Computed values

* orthorhombic Si4TiV (F222, #22), +3% biaxial strain in (001), no Poisson relaxation: r²SCAN D(E) averaged from about 0.2 eV below to about 0.2 eV above EF 0.331 states/eV per atom, strain energy 25.85 meV/atom, mean biaxial stress (tension positive) 9.655 GPa
* hexagonal AuSbZn (P6_3mc, #186), (0001)-plane biaxial strain: +1.5%: rMS-RPBEl D(E) averaged from about 0.2 eV below to about 0.2 eV above EF 0.335 states/eV per atom